First-principles data

Within r²SCAN, SrAuZn2Si [Imm2] is found to have a reflectance (450 nm) of 53 %, a reflectance (550 nm) of 55 %, a reflectance (633 nm) of 58 % and a reflectance (650 nm) of 58 %.
monoclinic C12H8F2N2 [P21/c] was studied in r2SCAN+rVV10, where its nearest neighbours (C–H) equals 1.08 Å, its nearest neighbours (N–N) equals 1.26 Å, its nearest neighbours (C–F) equals 1.35 Å and its nearest neighbours (C–C) equals 1.38 Å.
Within r2SCAN+rVV10, rhombohedral PbIn2I6 [R3] is found to have an electrons per atom (filled shells, Pb 6s) of 2.0, a band centre from the valence band top (filled shells, Pb 6s) of -7.67 eV, an electrons per atom (filled shells, Pb 6p) of 1.5, an electrons per atom (filled shells, In 5s) of 1.5, a band centre from the valence band top (filled shells, In 5s) of -3.71 eV and an electrons per atom (filled shells, In 5p) of 1.3.
orthorhombic CuPdAsSe2 [Cmc21] was studied in r²SCAN, where its energy of formation equals -0.32 eV per atom.
tetragonal Sc3TaRu4 [I4/mmm] was studied in r²SCAN, where its mean Bader charge (Sc) equals 1.50 e, its mean Bader charge (Ta) equals 1.15 e and its mean Bader charge (Ru) equals -1.42 e.
monoclinic BaMgIn [C2/m] was studied in r²SCAN, where its colour CIELAB (L*) equals 79, its colour CIELAB (a*) equals 0.00, its colour CIELAB (b*) equals -1 and its colour CIELAB (C*) equals 1.
Within r²SCAN, tetragonal Co2Sc3B2N3 [I4/mmm] is found to have a mean Bader basin volume (Co) of 10.9 Å³, a mean Bader basin volume (Sc) of 9.0 Å³, a mean Bader basin volume (B) of 6.2 Å³ and a mean Bader basin volume (N) of 13.8 Å³.
Within r²SCAN, orthorhombic ordered Zr1.5Ti0.5In [Cmmm] (remark: metallic, and in good metals electrons carry most of the heat) is found to have a bulk over shear modulus of 2.35, a longitudinal sound speed of 4.68 km/s, a transverse sound speed of 2.44 km/s, a mean sound speed of 2.73 km/s, a Debye temperature of 292 K and a minimum lattice thermal conductivity of 0.69 W/(m K).
Within r2SCAN+U, triclinic Bi2NiOsO8 [P-1] is found to have a states at the Fermi level per eV per atom of its element (Bi 6s) of 0.013, a states at the Fermi level per eV per atom of its element (Bi 6p) of 0.008, a states at the Fermi level per eV per atom of its element (Ni 3d) of 0.007, a states at the Fermi level per eV per atom of its element (Os 5d) of 0.038 and a states at the Fermi level per eV per atom of its element (O 2p) of 0.014.
Within r²SCAN, YSc2Au2 [P4/mbm] is found to have an energy of formation of -0.69 eV per atom.
monoclinic Cd2P3I [C2/c] was studied in r²SCAN, where its electron mass (at 10° from the normal to the bc plane) equals 0.24 m_e, its electron mass (along b) equals 0.36 m_e and its electron mass (at 10° from c) equals 0.37 m_e.
Within r²SCAN, orthorhombic YSc3Ni2 [Pmc21] is found to have a reflectance (450 nm) of 49 %, a reflectance (550 nm) of 49 %, a reflectance (633 nm) of 53 % and a reflectance (650 nm) of 53 %.
tetragonal CuCm2O4 [I4/mmm] was studied in r2SCAN+U, where its energy of formation equals -2.80 eV per atom.
rhombohedral Mg2NbMoO6 [R3] was studied in r2SCAN+U, where its mean Bader charge (Mg) equals 1.76 e, its mean Bader charge (Nb) equals 2.87 e, its mean Bader charge (Mo) equals 1.99 e and its mean Bader charge (O) equals -1.40 e.
Within r2SCAN+U, triclinic Ni7(PO4)6 [P-1] is found to have a resistivity times mean free path along worst axis of 155 ×10⁻¹⁶ Ω m² and a spin polarisation of current of 100 %.
tetragonal Ba2YB18 [P4/mmm] was studied in r²SCAN, where its states at the Fermi level per eV per atom of its element (Ba 5d) equals 0.097, its states at the Fermi level per eV per atom of its element (Y 4d) equals 0.35 and its states at the Fermi level per eV per atom of its element (B 2p) equals 0.031.
monoclinic Ba3Mg2Bi4 [C2/m] was studied in r2SCAN+rVV10, where its mean Bader charge (Ba) equals 1.26 e, its mean Bader charge (Mg) equals 1.45 e and its mean Bader charge (Bi) equals -1.67 e.
triclinic Ta2Ni9Ir [P-1] was studied in r²SCAN, where its resistivity times mean free path along worst axis equals 16.2 ×10⁻¹⁶ Ω m².
Within r²SCAN, monoclinic MgAgAl3 [P21/m] is found to have an interband ε2 (0.5 eV) of 119, an interband ε2 (0.75 eV) of 80, an interband ε2 (1 eV) of 71, an interband ε2 (1.25 eV) of 60, an interband ε2 (1.5 eV) of 50 and an interband ε2 (2 eV) of 31.
tetragonal Ba8P4OF2 [I4/mmm] was studied in r2SCAN+rVV10 shifted to the HSE06 gap, where its theoretical onset above band gap equals 0.17 eV, its onset of direct absorption at 10 per μm equals 2.78 eV, its direct absorption at 589 nm equals 5.7 per μm and its efficiency of an ideal solar cell 0.5 μm thick by direct absorption equals 27.7 %.
cubic MoMnFe4 [F-43m] was studied in r²SCAN, where its colour CIELAB (L*) equals 82, its colour CIELAB (a*) equals 1, its colour CIELAB (b*) equals 3 and its colour CIELAB (C*) equals 3.
Sc5NbN6 [C2/m] was studied in r²SCAN, where its elastic constant (C46) equals 2.1 GPa.
monoclinic Hf2Cr3Co [C2/m] was studied in r²SCAN, where its nearest neighbours (Cr–Cr) equals 2.46 Å, its nearest neighbours (Cr–Co) equals 2.52 Å and its nearest neighbours (Hf–Co) equals 2.79 Å.
monoclinic NbPd2Te3 [P21/m] was studied in r2SCAN+rVV10, where its volume equals 24.6 Å³ per atom.